DFT results

LDA gives −1%-strained Si(111) with a mixed 2:1 I/H termination a grafting energy of -0.484 eV per site.